DFT results

- rhombohedral Br3F3Sc2 in R3, No. 146: vdW-DF-cx (remark: without LO-TO splitting) ω_max(Γ) 402 cm⁻¹
- rhombohedral ordered AlSe0.5S0.5 in R3m, No. 160: PBE+D3(BJ) B_0 33 GPa
- zinc thioindate, ultrathin sheet, ε_biax = -1.2% in plane: PET-MAD-S 1.6 (machine-learned potential) (remark: without LO-TO splitting) ω_max(Γ) 391 cm⁻¹
- rhombohedral AlInSe3 in R-3c, No. 167, external pressure of 2 GPa: PET-OMat-S+D3(BJ) (machine-learned potential) mean atomic volume 21.9 Å3/atom